| Formula | Symmetry | Case | Theory | Remark | Result |
|---|---|---|---|---|---|
| monoclinic calcium dihydrogen diphosphate (CaH$_2$P$_2$O$_7$) | C2/c | H–O antisite pair, charge: 0 | r2SCAN | ends as another defect, in which an exchanged atom lies far from the site that it was given | formation energy of a close antisite pair 6.38 eV |
| h-boron nitride | P6$_3$/mmc | B$_{N}$–C$_{N}$ pair | HSE06 | B_N–C_N(-3) may not be converged | E(2-/3-) - E$_{VBM}$ 5.27 eV; E$_{CBM}$ - E(2-/3-) 0.28 eV |
| monoclinic ZnSiAsP | Cc | Si$_{Zn}$ defect, in the growth that favours it most | r²SCAN with HSE06 band edges | - | formation energy for E$_F$ in the middle of the band gap 1.34 eV |
| monoclinic AgBi$_2$Se$_3$Cl | P2$_1$/m | Bi$_{Ag}$ defect | r²SCAN+rVV10 with HSE06 band edges | further charges may be stable | E(2+/+) - E$_{VBM}$ 1.10 eV; E$_{CBM}$ - E(2+/+) 0.01 eV; E(+/0) - E$_{VBM}$ 1.10 eV; E$_{CBM}$ - E(+/0) 0.00 eV |
| tetragonal Cu$_3$Al | I4/mmm | (101) facet, outermost layer Cu, subsurface Cu and Al and, on the other side, outermost layer Cu, subsurface Al | r2SCAN | - | mean E$_{surf}$ 1.89 J/m^2; mean direction-averaged surface stress (tensile positive) 0.9 N/m |
| o-hafnium dioxide | Pca2$_1$ | Al$_{Hf}$–Ta$_{Hf}$ pair | r2SCAN | the host may rearrange around Al_Hf(+1) | complex binding energy (positive = bound) for (Al$_{Hf}$–Ta$_{Hf}$)$^{2+}$ formed from Al$_{Hf}^{+}$ + Ta$_{Hf}^{+}$ 0.20 eV |
| trigonal Bi$_4$SiSe$_7$ | P$\bar{3}$m1 | V$_{Se}$ defect, site 2d at 1/3 2/3 0.66, in the growth that favours it most | r²SCAN+rVV10 with HSE06 band edges | By its imaginary polar vibration the perfect crystal would distort at 0 K, and these numbers are for the undistorted form | defect formation energy at the valence band maximum (q = +2) 0.38 eV; defect formation energy at the valence band maximum (q = 0) 1.08 eV |
| monoclinic FeRuO$_4$ | P2$_1$/c | (10$\bar{1}$) facet, outermost layer 2 O, subsurface FeRu | r2SCAN | - | theoretical energy gap at the surface 0.17 eV |
| Sn2SeS3 | Pm | - | r²SCAN+rVV10 | - | volume per atom 23.9 Å³ per atom |
| SrMgAsF | P4/nmm | (102) surface, ending in MgF over As, from the bulk band edges | r2SCAN | - | conduction band minimum below the vacuum level 2.17 eV |
| orthorhombic ZnBeTe$_2$ | Pmn2$_1$ | Te$_{i}$ defect | r²SCAN+rVV10 with HSE06 band edges | - | E$_{ZPL}$ (hole capture, initial charge -1) 2.00 eV; E$_{rel}$ (h⁺ capture at q = -1) 0.55 eV; PL band maximum ħω_max for radiative capture of a VBM hole in charge state -1 1.46 eV; full width at half maximum of the emission band at 300 K for hole capture at charge -1 0.41 eV |
| α-quartz silicon dioxide | - | Al$_{Si}$–K$_{i}$ pair | r2SCAN | - | E(+/0) - E$_{VBM}$ 0.02 eV |
| orthorhombic cesium copper tribromide (CsCuBr$_3$) | C222$_1$ | (001) facet, outermost layer CsBr, subsurface Br, from the bulk band edges | HSE06 | - | conduction band minimum below the vacuum level 4.61 eV |
| monoclinic IGZO (InGaZnO$_4$) | P2/m | W$_{In}$–F$_{i}$ pair, an ordered alloy | HSE06 | F_i can rearrange into a lower defect | complex binding energy (positive = bound) for (W$_{In}$–F$_{i}$)$^{+}$ formed from W$_{In}^{2+}$ + F$_{i}^{-}$ 1.19 eV |
| monoclinic Mg$_2$Si$_2$As$_3$P | C2 | O$_{P}$ defect | HSE06 | - | E(+/0) - E$_{VBM}$ 0.98 eV; E$_{CBM}$ - E(+/0) 0.85 eV; E(0/-) - E$_{VBM}$ 1.19 eV; E$_{CBM}$ - E(0/-) 0.65 eV |
| La2NiScO6 | P21/c | (010) surface, ending in O over O and La2NiScO2 | r²SCAN+U | - | theoretical energy gap at the surface 0.90 eV |